Calculated properties

[PBE+U] KNaNiF6 (potassium sodium nickel fluoride) in No. 216: bulk modulus B = 31 GPa
[PBEsol] V3S4 (vanadium sulfide) in No. 176, (0001) surface plane, 4.8 Å thick film: electronic DOS in a window of about ±0.2 eV centered on the Fermi energy = 0.769 states/eV per atom
[HSE06@PBE] anti-CdCl2-type Cs2O in R-3m, (11-20) surface, 10.3 Å film: calculated VBM–CBM gap = 2.06 eV; vs experimental value: bulk Cs2O (R-3m): band gap = 2.0 eV (approximate)
[rev-vdW-DF2] Ge2C3 in No. 160: average volume per atom = 11.4 Å^3/atom
[PBE] ZrFePdSi2 (zirconium iron palladium silicide) in No. 119, (1 0 0) surface plane, 5.8 Å thick film (remark: doubtful): surface energy per unit area = 2.09 J m-2
[PBEsol] ZrN (zirconium nitride), (10-10) film, about 8 Å thick, with molybdenum in place of the outermost zirconium: work function φ = 3.88 eV
[PBEsol] Al2PAs (11-20) surface in No. 156, 7.8 Å thick film: IP = 5.70 eV
[PET-OMat-S (machine-learned potential)] CuCrBr4 in P2/m, sheet, 1 layer (remark: doubtful: it includes the strain energy of another functional's geometry): E_f = -0.71 eV/atom